Simulation summary

tetragonal La₂Rh₅SnB₂ (P4/mbm)
functional: DFT-r2SCAN
electron occupation of the 5s subshell per tin atom: 1.3
occupied Sn 5s band center relative to the Fermi level: -8.15 eV
electron occupation of the 5p subshell per tin atom: 2.7
occupied Sn 5p band center relative to the Fermi level: -3.36 eV
electron occupation of the 2p subshell per boron atom: 2.3
occupied B 2p band center relative to the Fermi level: -4.02 eV

tetragonal CH₂N₄O (P4₁2₁2)
functional: r2SCAN + spin-orbit coupling
spin-orbit-induced spin splitting in the valence band: 0.00 meV
conduction-electron spin splitting: 1 meV

C40 NbGe₂
functional: DFT-r2SCAN
reflectance (λ = 450 nm): 57 %
reflectance (λ = 550 nm): 58 %
reflectance (λ = 633 nm): 59 %
reflectance (λ = 650 nm): 58 %

orthorhombic YAuGeS₃ (Cmcm)
functional: DFT-HSE06
calculated bandgap energy: 1.4 eV

tetragonal CrNi₂Rh (P4/mmm)
functional: DFT-r2SCAN
main component V_zz of the EFG tensor at Cr: 1.12 ×10²¹ V/m²
η_Q(Cr): 0.00
abs(C_Q) for Cr: 4.07 MHz
highest NQR transition frequency for Cr: 2.04 MHz
main component V_zz of the EFG tensor at Ni: -1.90 ×10²¹ V/m²
η_Q(Ni): 0.43

tetragonal SrCu₂Ga₂ (I4/mmm)
functional: DFT-r2SCAN
PDOS(E_F) of strontium 4d orbitals per eV per atom of Sr: 0.55
PDOS(E_F) of copper 3d orbitals per eV per atom of Cu: 0.11
PDOS(E_F) of gallium 4s orbitals per eV per atom of Ga: 0.054
PDOS(E_F) of gallium 4p orbitals per eV per atom of Ga: 0.51

LaRuIrGe2 (I-4m2)
functional: DFT-r2SCAN
B_0: 135 GPa

cubic BaIrSb (P2₁3)
functional: r2SCAN+rVV10
electron occupation of the 5p subshell per barium atom: 6.0
occupied Ba 5p band center relative to the Fermi level: -13.64 eV
electron occupation of the 5d subshell per iridium atom: 8.5
occupied Ir 5d band center relative to the Fermi level: -2.21 eV
electron occupation of the 5s subshell per antimony atom: 1.7
occupied Sb 5s band center relative to the Fermi level: -9.90 eV

tetragonal Fe₇Si (I4/mmm)
functional: DFT-r2SCAN
magnetic moment at the Si site: -0.11 μ_B

monoclinic K₂InAs₂ (C2/m)
functional: r2SCAN+rVV10
main component V_zz of the EFG tensor at In: -3.20 ×10²¹ V/m²
η_Q(In): 0.91
abs(C_Q) for In: 59.7 MHz
highest NQR transition frequency for In: 9.24 MHz

orthorhombic BaPtGa₄ (Cmcm)
functional: DFT-r2SCAN
reflectance (λ = 450 nm): 62 %
reflectance (λ = 550 nm): 66 %
reflectance (λ = 633 nm): 70 %
reflectance (λ = 650 nm): 71 %

tetragonal Sr₂BiGaO₆ (I4/m)
functional: DFT-r2SCAN
Ga–O nearest-neighbor distance: 1.97 angstrom
Bi–O nearest-neighbor distance: 2.09 angstrom
Sr–O nearest-neighbor distance: 2.59 angstrom